{"formula": "GaYO3", "sg": "P3m1", "xc": "PBEsol", "lowest optical phonon frequency at Γ (imaginary shown as negative) [cm⁻¹]": 101.6, "direction-averaged optical dielectric constant": 4.871, "direction-averaged n(0)": 2.207}
{"formula": "cassiterite (tin dioxide)", "case": "+3% biaxial strain in the (001) plane, other dimensions held", "xc": "PBE+D3", "lowest optical phonon frequency at Γ (imaginary shown as negative) [cm⁻¹]": 112.2}